gas-phase reaction SnH2(AsH3) → SnH2 + AsH3 / a collision-limit estimate on ωB97M(2)//PBE0-D3(BJ) (remark: not checked against measurements) / log10 of an upper bound on the high-pressure rate constant in s⁻¹ (200 °C) 10.3 / log10 of an upper bound on the high-pressure rate constant in s⁻¹ (300 °C) 11.3 / log10 of an upper bound on the high-pressure rate constant in s⁻¹ (400 °C) 11.9
gaseous InFBr2 / r2SCAN+rVV10 / dimerisation energy (per dimer, negative if bound) -2.10 eV
wurtzite AlN with Mg on 25% of the cation sites and Zr on 25% of the cation sites, with the dopants filling adjacent basal planes in turn, stress-free, Al24Mg12Zr12N48 cell / LDA (remark: the same calculation in r2SCAN+rVV10 missed its lab check) / optical permittivity perpendicular to c 5.81 / optical permittivity along c 5.77
amorphous In-Zn oxide (In:Zn = 2:1), O atom (neighbours Zn at 1.95 Å (which has 4 O), In at 2.10 Å (6 O), In at 2.14 Å (6 O); H at 2.27 Å; 2.27 Å from the defect) at interstitial H (charge 0; as H on metal; nearest metals Zn at 1.8 Å, Zn at 1.9 Å, Zn at 2.4 Å, In at 2.6 Å and In at 2.9 Å) / r2SCAN (remark: a learned potential made the glass; the structure isn't a minimum in HSE06; this form is never the stable one in HSE06) / net s spin on the atom (in its PAW sphere) 0.005 electrons / net p spin on the atom (in its PAW sphere) 0.156 electrons